First-principles data

## Fdd2 Sr₃P₄(110)/Pnma CaZrO₃(010) heterojunction
r2SCAN+rVV10 with HSE06 band edges results
ΔE_v (film relative to the substrate): 3.06 eV
ΔE_c (film relative to the substrate): -1.07 eV